Simulation summary

At the scalar-relativistic r2SCAN level, a single gas-phase pair of neutral Be and B atoms (Φ = V/VC, with VC the bare-nucleus Coulomb repulsion, lowest electronic state found) (remark: not checked against measurements) shows a φ(r = 1.2 Å) of 0.0132, a φ(r = 1.3 Å) of 0.00486, a φ(r = 1.4 Å) of -0.00110 and a φ(r = 1.5 Å) of -0.00510.
At the scalar-relativistic r2SCAN level, an isolated pair of neutral Ti and Au atoms (lowest electronic state found, the interaction energy over the bare nuclei's repulsion) (remark: not checked against measurements) shows a φ(r = 0.7 Å) of 0.0201, a φ(r = 0.8 Å) of 0.0133 and a φ(r = 0.9 Å) of 0.00903.
According to scalar-relativistic r2SCAN, a single gas-phase pair of neutral Al and Ba atoms (Φ = V/VC, with VC the bare-nucleus Coulomb repulsion, lowest electronic state found) (remark: not checked against measurements) has a φ(r = 1.2 Å) of 0.00815, a φ(r = 1.3 Å) of 0.00629, a φ(r = 1.4 Å) of 0.00474, a φ(r = 1.5 Å) of 0.00354, a φ(r = 1.6 Å) of 0.00261 and a φ(r = 1.8 Å) of 0.00138.
At the scalar-relativistic r2SCAN level, a single gas-phase pair of neutral Li and K atoms (Φ = V/VC, with VC the bare-nucleus Coulomb repulsion, lowest electronic state found) (remark: not checked against measurements) shows a φ(r = 0.05 Å) of 0.709, a φ(r = 0.07 Å) of 0.633, a φ(r = 0.1 Å) of 0.539, a φ(r = 0.125 Å) of 0.476, a φ(r = 0.15 Å) of 0.425 and a φ(r = 0.2 Å) of 0.349.